Calculated properties

## monoclinic SnSi3 (space group C2), lattice fixed to that of GeSi3
PBEsol results
theoretical band gap: 0.00 eV

## WCo2Al (space group Fm-3m)
PBEsol results
density: 11.04 g/cm³
mean distance to the nearest neighbour: 2.523 Å
lattice constant a: 5.826 Å
mean distance from the Co site to its 8 nearest neighbours: 2.523 Å

## sulvanite-type copper tantalum selenide, uniaxial strain ∥ [111]: +1.6%
r2SCAN+D3(BJ) results
static permittivity: 7.0

## rhombohedral Ga2In3Sb5 (space group R3m), -0.75% (0001) biaxial strain
PBEsol results
lattice constant a: 4.463 Å
lattice constant c: 55.44 Å
density: 5.692 g/cm³
mean distance to the nearest neighbour: 2.711 Å
shortest distance from In to its first shell of neighbours: 2.776 Å
longest distance from In to its first shell of neighbours: 2.819 Å